| formula | space group | system | theory | remark | result |
|---|---|---|---|---|---|
| Bi7PS12 | Pm, monoclinic | - | rev-vdW-DF2 | - | direction-averaged hole mass mh (harmonic mean) 1.234 mₑ |
| Pd2Pt2Al | I4/mmm, tetragonal | +3% strain along [100], no Poisson relaxation | MACE-MPA-0 (machine-learned potential) | - | energy relative to the unstrained structure 10.45 meV per atom; axial stress under uniaxial loading (tensile positive) 6.994 GPa |
| Li3BiO4 | I-42m | - | HSE06 | - | computed electronic band gap 3.12 eV |
| Sn3SeTe5 | P3m1, trigonal | - | rev-vdW-DF2 | - | mean density of states in a window of roughly ±0.2 eV centred on EF 0.602 states/eV per atom |
| ordered NaSe0.5S0.5 | P6_3mc, hexagonal | (10-10) in-plane biaxial strain of -0.8% | GLLB-SC | - | electron effective mass 0.49 mₑ |
| Ta2VO6 | P4_2/mnm, tetragonal | (100) in-plane biaxial strain of +2% | r2SCANh | not the ground state | magnetic moment 0.33 μB per atom |
| Sr2AgAuO4 | C2/m, monoclinic | - | PBEsol | - | Hill-averaged shear modulus GH 33.37 GPa; Hill Young's modulus EH 89.31 GPa; Poisson's ratio (Hill) 0.338; polycrystalline longitudinal sound velocity 4.311 km/s; transverse elastic wave velocity in the polycrystal 2.132 km/s |
| Pb5Sn2Te7 | Immm | Immm order with 43% unlike pairs | GFN1-xTB (tight binding) | - | V/N 28.6 Å³/atom |